1. pristine Mo(110), C atom (bonded to H, 2 C and Co; one of 5 alike) of intact adsorbed CoCp2, adsorption density 0.89 nm⁻²: r2SCAN on r2SCAN+rVV10 geometries (remark: partly dissociated, with a bond stretched by over 18%) Bader charge of C (ground state) -0.19 e, Bader charge of C (with the core hole, counting its charge) -1.23 e, adsorbate's gain of Bader electrons with the core hole (which overstates the charge transfer) 0.82, range of the initial-state C 1s shifts over the like atoms (highest less lowest) 0.43 eV
2. amorphous SiO2 with one OH group to six Si (modelled as Si36O75H6), reaction Si-O + HCl → Si-Cl + H-O of one molecule with one Si-O bond, at one 1.64 Å bond picked for a low transition state, with the attacked Si bonded to 4 O, and the leaving O to 2 Si at an angle of 125° to the bond: transition-state theory on r2SCAN+rVV10 (remark: not checked against measurements; the glass is a bond-switching model; may be several orders of magnitude too high; the highest of 2 saddles; rough, as the saddle's unstable mode wasn't resolved; a higher saddle may lie on the way; no tunnelling or back reaction) log10 of the rate constant in s⁻¹ (once the molecule is beside the bond, 25 °C) -7.2, log10 of the rate per bond in s⁻¹ (in equilibrium with the gas at 1 bar, 25 °C) -7.4
3. gaseous Hf(NMe2)3(OiPr)⁻, doublet, anion of: tris(dimethylamido)(isopropoxo)hafnium: ωB97X-D3(BJ) (remark: the ion is at best metastable) highest Hirshfeld spin population on one dimethylamido ligand 0.14, Hirshfeld spin population on the isopropoxo ligand 0.10
4. gaseous Rh(hfac)(CO)2⁺, doublet, cation of: dicarbonyl(hexafluoroacetylacetonato)rhodium: ωB97X-D3(BJ) Hirshfeld charge on the Rh atom 0.62 e, Hirshfeld charge on the hexafluoroacetylacetonato ligand -0.05 e, Hirshfeld charge on each carbonyl ligand 0.22 e, Hirshfeld spin population on the Rh atom 0.97, Hirshfeld spin population on the hexafluoroacetylacetonato ligand 0.02, Hirshfeld spin population on each carbonyl ligand 0.00
5. gas-phase reaction ZrCp(NEtMe)3 → ZrCp(NEtMe)2 + NEtMe: PBE0-D3(BJ) Zr-N distance to the leaving ligand in the reactant 2.071 Å, total Wiberg-Mayer bond order to the leaving ligand 0.90, relaxed force constant of the bond that breaks 256 N/m, Bader charge on the leaving ligand in the reactant -0.61 e, electronic dissociation energy to unrelaxed fragments 377 kJ/mol
6. bare Co(0001) surface, band of the antisymmetric C-H stretch of CH2 bonded to C and S (mixed with the antisymmetric C-H stretch of CH3 bonded to C; one mode per cell) at the reacting site after the step EtSH → SEt* + H* (EtSH dissociates at a bond to H), computational cell 0.8 nm² in area: r2SCAN+rVV10 (remark: the product may have lower forms) mean length of the stretching bonds 1.092 Å, Cartesian force constant between the bond's two atoms (along the bond) 30.6 eV/Å², share of the named motion in the band 76 %
7. Cu2O(100) with 5.6 bridging OH per nm² (a model of copper's native oxide), reaction Hf(NMe2)4 → Hf(NMe2)3* + NMe2* (Hf(NMe2)4 = tetrakis(dimethylamido)hafnium) at a full inhibitor layer of ethanol (bound by EtOH + OH* → C2H5O* + H2O; 5.6 per nm²), less one molecule per cell,, 1.43 nm² cell, gas at 10 Pa: transition-state theory on optB88-vdW//r2SCAN+rVV10 (remark: not checked against measurements; an unconfirmed saddle; other bonds change too; the product can fall back, so it assumes a further step that takes 1 s; with estimated vibrations) log10 of the net rate per site in s⁻¹, ignoring competing reactions (150 °C) -25.0, log10 of the net rate per site in s⁻¹, ignoring competing reactions (250 °C) -24.0, log10 of the net rate per site in s⁻¹, ignoring competing reactions (350 °C) -23.2
8. α-cristobalite SiO2(101) slab bearing 4.9 single silanols (≡Si-OH) per square nanometer of surface, gain peak (mostly the Mo-N stretch of N bonded to C and Mo) in the infrared difference spectrum (after less before, reacting groups only, field normal to the surface, 20 cm-1 line width) of the step O-H* + Mo(NtBu)2(NMe2)2 → O-Mo(NtBu)2(NMe2)* + HNMe2, computational cell 1.6 nm² in area: r2SCAN+rVV10 (remark: not checked against measurements; the product may have lower forms) infrared intensity gained (per cell, as that of one line of the same height) 4.7 km/mol